Calculated properties

- alpha-quartz silicon dioxide, vacancy–fluorine defect pair (v$_\text{O}$–F$_\text{O}$), M$_{tot}$ = 0 μ_B at q = +3, M$_{tot}$ = 1 μ_B at q = +2, metastable state at q = +2: DFT (r2SCAN) (remark: one charge is never the lowest (negative U); the pair isn't bound at some charges; an unsure charge correction) ΔQ (+3/+2) 9.29 amu^½ Å, largest atomic displacement between the +3 and +2 charge states 1.01 Å
- 4H-silicon carbide, carbon–scandium defect pair (C$_\text{i}$–Sc$_\text{Si}$), at the k site of Si, total magnetic moment 0 μ_B for q = +1 and 1 μ_B for q = 0: HISS ΔQ (+1/0) 1.90 amu^½ Å, largest atomic displacement between the +1 and 0 charge states 0.23 Å